- VNbTa₂O₁₀ in Pm, #6, (001)-plane biaxial strain: -1.6%: r²SCAN (remark: doubtful) electron effective mass 2.54 m₀
- Cu₃Ir in R3̄m, #166, constrained to the IrCo₃ lattice: PBE density of states within about 0.2 eV of the Fermi energy 0.559 states/eV per atom, mean carrier speed at the Fermi energy 4.813 10⁵ m/s